gaseous V(OH)(OEt)3, name: triethoxo(hydroxo)vanadium
functional: binary-encounter-Bethe (BEB) theory on Hartree-Fock orbitals with an ωB97M-V threshold
remark: not checked against measurements
total electron ionization cross section at 50 eV: 21.8 Å²
total electron ionization cross section at 70 eV: 24.1 Å²
total electron ionization cross section at 100 eV: 24.3 Å²
total electron ionization cross section at 200 eV: 20.3 Å²
total electron ionization cross section at 500 eV: 12.4 Å²
total electron ionization cross section at 1000 eV: 7.65 Å²

gaseous Co(CO)(NO)(N2), name: carbonyl(dinitrogen)(nitrosyl)cobalt
functional: binary-encounter-Bethe (BEB) theory on G0W0 levels//ωB97X-D3(BJ)
remark: not checked against measurements; spin-contaminated
total electron ionization cross section at 50 eV: 11.6 Å²
total electron ionization cross section at 70 eV: 13.0 Å²
total electron ionization cross section at 100 eV: 13.5 Å²
total electron ionization cross section at 200 eV: 12.0 Å²
total electron ionization cross section at 500 eV: 7.89 Å²
total electron ionization cross section at 1000 eV: 5.03 Å²

gaseous Zn(NEtMe)2, name: bis(ethylmethylamido)zinc
functional: binary-encounter-Bethe (BEB) theory on G0W0 levels//ωB97X-D3(BJ)
remark: not checked against measurements
total electron ionization cross section at 50 eV: 24.1 Å²
total electron ionization cross section at 70 eV: 25.7 Å²
total electron ionization cross section at 100 eV: 25.3 Å²
total electron ionization cross section at 200 eV: 20.7 Å²
total electron ionization cross section at 500 eV: 12.6 Å²
total electron ionization cross section at 1000 eV: 7.80 Å²

gaseous InMe(SMe), name: (methanethiolato)(methyl)indium
functional: binary-encounter-Bethe (BEB) theory on G0W0 levels//ωB97X-D3(BJ)
remark: not checked against measurements
total electron ionization cross section at 50 eV: 15.3 Å²
total electron ionization cross section at 70 eV: 15.7 Å²
total electron ionization cross section at 100 eV: 14.9 Å²
total electron ionization cross section at 200 eV: 11.6 Å²
total electron ionization cross section at 500 eV: 6.81 Å²
total electron ionization cross section at 1000 eV: 4.14 Å²

gaseous Mo(CO)3(PMe3), name: tricarbonyl(trimethylphosphine)molybdenum
functional: binary-encounter-Bethe (BEB) theory on G0W0 levels//ωB97X-D3(BJ)
remark: not checked against measurements
total electron ionization cross section at 50 eV: 28.4 Å²
total electron ionization cross section at 70 eV: 30.0 Å²
total electron ionization cross section at 100 eV: 29.3 Å²
total electron ionization cross section at 200 eV: 23.4 Å²
total electron ionization cross section at 500 eV: 13.9 Å²
total electron ionization cross section at 1000 eV: 8.43 Å²

gaseous BH(NEtMe), name: (ethylmethylamido)hydridoboron
functional: binary-encounter-Bethe (BEB) theory on G0W0 levels//ωB97X-D3(BJ)
remark: not checked against measurements
total electron ionization cross section at 50 eV: 12.9 Å²
total electron ionization cross section at 70 eV: 13.6 Å²
total electron ionization cross section at 100 eV: 13.1 Å²
total electron ionization cross section at 200 eV: 10.3 Å²
total electron ionization cross section at 500 eV: 5.99 Å²
total electron ionization cross section at 1000 eV: 3.62 Å²

gaseous TiEt, name: ethyltitanium
functional: binary-encounter-Bethe (BEB) theory on G0W0 levels//ωB97X-D3(BJ)
remark: not checked against measurements
total electron ionization cross section at 50 eV: 12.1 Å²
total electron ionization cross section at 70 eV: 12.3 Å²
total electron ionization cross section at 100 eV: 11.7 Å²
total electron ionization cross section at 200 eV: 9.06 Å²
total electron ionization cross section at 500 eV: 5.27 Å²
total electron ionization cross section at 1000 eV: 3.19 Å²

gaseous Sb(NMe2), name: (dimethylamido)antimony
functional: binary-encounter-Bethe (BEB) theory on G0W0 levels//ωB97X-D3(BJ)
remark: not checked against measurements; a ground state's spin is unsure
total electron ionization cross section at 50 eV: 13.6 Å²
total electron ionization cross section at 70 eV: 13.8 Å²
total electron ionization cross section at 100 eV: 13.0 Å²
total electron ionization cross section at 200 eV: 9.86 Å²
total electron ionization cross section at 500 eV: 5.60 Å²
total electron ionization cross section at 1000 eV: 3.35 Å²